Simulation summary

HSE06 hybrid DFT predicts that Sc6AlN7 (R-3, rhombohedral) has a calculated energy band gap of 1.2 eV. TM gives Ru2CuAl3 (P4/mmm, tetragonal) a calculated energy band gap of 0.0 eV. CAM-B3LYP predicts that BeAg2I2Br2 (Fmm2) has a calculated energy band gap of 6.3 eV. HSEsol predicts that Y6Al2CrN3 (C2/m, monoclinic) (remark: not the ground state) has a calculated energy band gap of 0.0 eV. DD-RSH-CAM predicts that Cs2LiRhCl6 (P-3m1) has a calculated energy band gap of 6.0 eV. GAM predicts that VGa (Cmcm) has a calculated energy band gap of 0.0 eV. Measurements on VGa (phase not stated) find a band gap of 0 eV (a metal, no gap). AM05 predicts that BaMg7O8 (P-6m2) has a calculated energy band gap of 1.6 eV. HISS gives VSb2 (I4/mcm) (-3% biaxial strain in the (110) plane) a calculated energy band gap of 0.0 eV. HSE06 hybrid DFT predicts that ordered Cs0.5K0.5HI2 (I422, tetragonal) (at 1 GPa) has a calculated energy band gap of 4.7 eV. HSE06 hybrid DFT gives AuRhO2 (P6_3/mmc, hexagonal) a calculated energy band gap of 1.5 eV. GW (G0W0@HSE06) predicts that chalcopyrite CuAlSe2 (I-42d) has a calculated energy band gap of 2.4 eV. When it is measured, the band gap is 2.7 eV (chalcopyrite, direct). sX-LDA predicts that K2CaZrS4 (P2/m) has a calculated energy band gap of 1.6 eV.